First-principles data

When an O atom (bonded to 2 In and 1 Ga; 3.33 Å from the defect) at an O vacancy (charge 0; the missing O was bonded to 2 In and 1 Ga; nearest metals Ga at 1.7 Å, In at 1.9 Å, In at 2.0 Å, Ga at 3.7 Å and In at 3.7 Å) in non-crystalline In-Ga oxide of metal composition In:Ga = 1:1 is calculated with LAK on r²SCAN geometries (remark: such values missed their lab check; a learned potential made the glass; the structure isn't a minimum in HSE06), the quadrupole coupling C_Q of ¹⁷O is 3.52 MHz. We ran DFT-r2SCAN on an O atom (bonded to 3 In and 1 Zn; 2.69 Å from the defect) at interstitial H (charge +1; as a hydroxyl; nearest metals Zn at 2.4 Å, In at 2.5 Å, In at 2.8 Å, In at 3.0 Å and In at 3.1 Å) in amorphous In-Ga-Zn-O (In:Ga:Zn = 5:1:3) (remark: such values missed their lab check; a learned potential made the glass) and found that its quadrupole coupling C_Q of ¹⁷O is 1.99 MHz and its field-gradient asymmetry η is 0.74. We ran LAK on r²SCAN geometries on an O atom (bonded to 3 In and 1 Ga at 1.87 to 2.28 Å) in amorphous In-Ga-Zn-O (In:Ga:Zn = 2:2:1) (non-defective cell, melt-quench realization 3) (remark: such values missed their lab check; a learned potential made the glass) and found that its quadrupole coupling C_Q of ¹⁷O is -2.75 MHz. We ran r²SCAN with semicore states on an O atom (bonded to 2 In, 1 Ga and 1 Zn at 1.87 to 2.31 Å) in amorphous In-Ga-Zn-O (In:Ga:Zn = 1:4:1) (non-defective cell, melt-quench realization 2) (remark: such values missed their lab check; a learned potential made the glass; the sign means little, as η is near 1) and found that its quadrupole coupling C_Q of ¹⁷O is -2.34 MHz. When an O atom (bonded to 1 Ga and 2 Zn; 3.01 Å from the defect) at interstitial H (charge +1; as a hydroxyl; nearest metals Zn at 2.3 Å, Ga at 2.4 Å, In at 2.5 Å, In at 2.8 Å and Zn at 3.0 Å) in InGaZnO4 (amorphous, quench rate = 3 K/ps) is calculated with LAK on r²SCAN geometries (remark: such values missed their lab check; a learned potential made the glass; includes a lasting rearrangement of the glass), the quadrupole coupling C_Q of ¹⁷O is 4.46 MHz. When an O atom (bonded to 1 Ga and 3 Zn at 1.92 to 2.08 Å) in non-crystalline Ga-Zn oxide of metal composition Ga:Zn = 1:2 (non-defective cell, melt-quench realization 1) is calculated with r²SCAN with semicore states (remark: such values missed their lab check; a learned potential made the glass), the quadrupole coupling C_Q of ¹⁷O is -2.14 MHz. We ran HSE06 on r²SCAN geometries on an O atom (neighbours Zn at 1.98 Å (which has 4 O), Ga at 2.04 Å (5 O), In at 2.20 Å (5 O), Zn at 2.20 Å (5 O); 2.57 Å from the defect) at interstitial H (charge -1; as H on metal; nearest metals Zn at 1.8 Å, In at 1.8 Å, Ga at 2.6 Å, Zn at 2.9 Å and Zn at 3.0 Å) in amorphous In-Ga-Zn-O (In:Ga:Zn = 1:3:2) (remark: such values missed their lab check; a learned potential made the glass; usually not the lowest form at this charge) and found that its quadrupole coupling C_Q of ¹⁷O is -2.26 MHz and its field-gradient asymmetry η is 0.81. We ran DFT-r2SCAN on an O atom (bonded to 2 In and 1 Ga; 3.24 Å from the defect) at an O vacancy (charge 0; the missing O was bonded to 2 In and 1 Ga; nearest metals In at 1.6 Å, In at 1.8 Å, In at 2.7 Å, Ga at 2.8 Å and Ga at 3.4 Å) in amorphous In-Ga-Zn-O (In:Ga:Zn = 2:1:1) (remark: such values missed their lab check; a learned potential made the glass) and found that its quadrupole coupling C_Q of ¹⁷O is 5.65 MHz and its field-gradient asymmetry η is 0.37. We ran HSE06 on r²SCAN geometries on an O atom (bonded to 1 In, 2 Ga and 1 Zn; to 2 Ga and 1 Zn without the defect; 2.88 Å from the defect) at interstitial H (charge -1; as H on metal; nearest metals Ga at 1.6 Å, Zn at 2.1 Å, Zn at 3.0 Å, In at 3.2 Å and Zn at 3.3 Å) in amorphous In-Ga-Zn oxide (In:Ga:Zn = 1:1:2) (remark: such values missed their lab check; a learned potential made the glass; usually not the lowest form at this charge; includes a lasting rearrangement of the glass) and found that its quadrupole coupling C_Q of ¹⁷O is 3.35 MHz. When an O atom (bonded to 2 In and 2 Ga; 3.31 Å from the defect) at interstitial H (charge -1; as H on metal; nearest metals In at 1.8 Å, In at 2.0 Å, Ga at 3.3 Å, Ga at 3.4 Å and Ga at 3.5 Å) in non-crystalline In-Ga oxide of metal composition In:Ga = 3:1 is calculated with LAK on r²SCAN geometries (remark: such values missed their lab check; a learned potential made the glass; usually not the lowest form at this charge; includes a lasting rearrangement of the glass), the quadrupole coupling C_Q of ¹⁷O is 3.30 MHz. We ran HSE06 on r²SCAN geometries on an O atom (bonded to 2 In and 1 Ga; 3.45 Å from the defect) at interstitial H (charge -1; as a hydroxyl; nearest metals Ga at 2.4 Å, In at 2.8 Å, In at 2.9 Å, In at 3.1 Å and Ga at 3.1 Å) in amorphous In-Ga-Zn-O (In:Ga:Zn = 3:2:1) (remark: such values missed their lab check; a learned potential made the glass; metals trap two of the electrons, and in HSE06 such forms are almost never as stable as charge +1; includes a lasting rearrangement of the glass) and found that its quadrupole coupling C_Q of ¹⁷O is 5.25 MHz. When an O atom (bonded to 2 In, 1 Ga and 1 Zn; 2.94 Å from the defect) at an O vacancy holding one H (charge +1; as H on metal; the missing O was bonded to 2 In and 2 Zn; nearest metals Zn at 1.8 Å, In at 2.2 Å, Zn at 2.6 Å, In at 3.1 Å and Ga at 3.1 Å) in amorphous In-Ga-Zn-O (In:Ga:Zn = 3:1:1) is calculated with HSE06 on r²SCAN geometries (remark: such values missed their lab check; a learned potential made the glass), the quadrupole coupling C_Q of ¹⁷O is 1.93 MHz. When an O atom (bonded to 3 In and 1 Zn; 2.62 Å from the defect) at interstitial H (charge -1; as H on metal; nearest metals Zn at 1.7 Å, In at 1.8 Å, Zn at 2.5 Å, In at 2.8 Å and Zn at 3.3 Å) in non-crystalline In-Zn oxide of metal composition In:Zn = 1:1 is calculated with HSE06 on r²SCAN geometries (remark: such values missed their lab check; a learned potential made the glass; usually not the lowest form at this charge), the quadrupole coupling C_Q of ¹⁷O is 1.40 MHz. When an O atom (bonded to 2 In and 2 Ga at 1.98 to 2.34 Å) in amorphous In-Ga oxide (In:Ga = 1:2) (defect-free, quenched sample 2) is calculated with HSE06 on r²SCAN geometries (remark: such values missed their lab check; a learned potential made the glass), the quadrupole coupling C_Q of ¹⁷O is -3.75 MHz. When an O atom (bonded to 2 In and 1 Zn; to 2 In and 2 Zn without the defect; 3.11 Å from the defect) at an O vacancy (charge +2; the missing O was bonded to 3 In and 1 Zn; nearest metals Zn at 1.9 Å, In at 2.3 Å, In at 2.4 Å, In at 2.6 Å and In at 3.4 Å) in amorphous In-Ga-Zn-O (In:Ga:Zn = 3:1:2) is calculated with DFT-r2SCAN (remark: such values missed their lab check; a learned potential made the glass; includes a lasting rearrangement of the glass), the quadrupole coupling C_Q of ¹⁷O is 5.12 MHz and the field-gradient asymmetry η is 0.35. When an O atom (bonded to 2 In and 2 Zn at 2.06 to 2.23 Å) in amorphous In-Ga-Zn-O (In:Ga:Zn = 2:1:2) (non-defective cell, melt-quench realization 3) is calculated with r²SCAN with semicore states (remark: such values missed their lab check; a learned potential made the glass), the quadrupole coupling C_Q of ¹⁷O is 2.69 MHz. When an O atom (bonded to 1 Ga and 3 Zn; 2.73 Å from the defect) at an O vacancy holding two H (charge +2; as one H on metal and a hydroxyl; the missing O was bonded to 2 In and 1 Ga; nearest metals Ga at 1.7 Å, In at 2.1 Å, Zn at 3.2 Å, In at 3.3 Å and Zn at 3.4 Å) in amorphous In-Ga-Zn-O (In:Ga:Zn = 5:1:6) is calculated with HSE06 on r²SCAN geometries (remark: such values missed their lab check; a learned potential made the glass), the quadrupole coupling C_Q of ¹⁷O is 4.46 MHz. When an O atom (bonded to 3 Ga; 3.10 Å from the defect) at interstitial H (charge +1; as a hydroxyl; nearest metals Ga at 2.4 Å, Ga at 2.5 Å, In at 2.7 Å, Ga at 2.8 Å and Ga at 3.0 Å) in non-crystalline In-Ga oxide of metal composition In:Ga = 1:5 is calculated with LAK on r²SCAN geometries (remark: such values missed their lab check; a learned potential made the glass), the quadrupole coupling C_Q of ¹⁷O is 5.60 MHz. When an O atom (bonded to 3 In and 1 Zn; 2.35 Å from the defect) at interstitial H (charge +1; as a hydroxyl; nearest metals In at 2.4 Å, In at 2.6 Å, In at 2.7 Å, Zn at 2.7 Å and In at 3.1 Å) in amorphous In-Ga-Zn oxide (In:Ga:Zn = 4:1:1) is calculated with LAK on r²SCAN geometries (remark: such values missed their lab check; a learned potential made the glass), the quadrupole coupling C_Q of ¹⁷O is 2.40 MHz. When an O atom (bonded to 1 In, 1 Ga and 1 Zn; 3.23 Å from the defect) at an O vacancy (charge 0; the missing O was bonded to 1 In, 2 Ga and 1 Zn; nearest metals Ga at 1.6 Å, Ga at 1.7 Å, Zn at 1.8 Å, In at 2.8 Å and Ga at 3.2 Å) in amorphous In-Ga-Zn-O (In:Ga:Zn = 1:3:6) is calculated with DFT-r2SCAN (remark: such values missed their lab check; a learned potential made the glass), the quadrupole coupling C_Q of ¹⁷O is 5.82 MHz and the field-gradient asymmetry η is 0.45. We ran LAK on r²SCAN geometries on an O atom (bonded to 3 In and 1 Zn; 3.24 Å from the defect) at interstitial H (charge -1; as a hydroxyl; nearest metals In at 2.6 Å, Zn at 2.7 Å, In at 2.7 Å, In at 2.7 Å and Zn at 2.8 Å) in amorphous In-Zn oxide (In:Zn = 2:1) (remark: such values missed their lab check; a learned potential made the glass; it may ionize in a larger cell; metals trap two of the electrons, and in HSE06 such forms are almost never as stable as charge +1) and found that its quadrupole coupling C_Q of ¹⁷O is -3.02 MHz. We ran HSE06 on r²SCAN geometries on an O atom (bonded to 4 In; 2.83 Å from the defect) at interstitial H (charge +1; as a hydroxyl; nearest metals In at 2.6 Å, In at 2.6 Å, In at 2.7 Å, In at 3.1 Å and In at 3.3 Å) in amorphous In2O3 (remark: such values missed their lab check; a learned potential made the glass) and found that its quadrupole coupling C_Q of ¹⁷O is -3.02 MHz. We ran LAK on r²SCAN geometries on an O atom (bonded to 1 Ga and 2 Zn; 2.86 Å from the defect) at interstitial H (charge -1; as H on metal; nearest metals Zn at 1.6 Å, Zn at 1.9 Å, Zn at 2.6 Å, Zn at 2.8 Å and Zn at 2.9 Å) in amorphous In-Ga-Zn-O (In:Ga:Zn = 1:1:4) (remark: such values missed their lab check; a learned potential made the glass; usually not the lowest form at this charge; includes a lasting rearrangement of the glass) and found that its quadrupole coupling C_Q of ¹⁷O is -4.29 MHz. We ran HSE06 on r²SCAN geometries on an O atom (bonded to 2 In and 2 Ga; 2.62 Å from the defect) at interstitial H (charge -1; as H on metal; nearest metals Zn at 1.6 Å, In at 1.9 Å, Ga at 2.8 Å, In at 2.9 Å and In at 2.9 Å) in amorphous In-Ga-Zn oxide (In:Ga:Zn = 1:2:1) (remark: such values missed their lab check; a learned potential made the glass; usually not the lowest form at this charge; the sign means little, as η is near 1) and found that its quadrupole coupling C_Q of ¹⁷O is -2.83 MHz. When an O atom (bonded to 3 Ga; 3.93 Å from the defect) at interstitial H (charge -1; as a hydroxyl; nearest metals Zn at 2.5 Å, Ga at 2.5 Å, Ga at 2.6 Å, Ga at 2.8 Å and Ga at 3.2 Å) in amorphous In-Ga-Zn-O (In:Ga:Zn = 2:3:1) is calculated with HSE06 on r²SCAN geometries (remark: such values missed their lab check; a learned potential made the glass; metals trap two of the electrons, and in HSE06 such forms are almost never as stable as charge +1), the quadrupole coupling C_Q of ¹⁷O is 6.36 MHz. When an O atom (bonded to 1 In, 1 Ga and 1 Zn; 3.87 Å from the defect) at an O vacancy holding one H (charge +1; as H on metal; the missing O was bonded to 2 In and 2 Zn; nearest metals Zn at 1.8 Å, Zn at 1.9 Å, In at 2.0 Å, In at 2.6 Å and In at 3.7 Å) in amorphous In-Ga-Zn oxide (In:Ga:Zn = 4:2:3) is calculated with DFT-r2SCAN (remark: such values missed their lab check; a learned potential made the glass; the sign means little, as η is near 1), the quadrupole coupling C_Q of ¹⁷O is -4.23 MHz and the field-gradient asymmetry η is 0.91.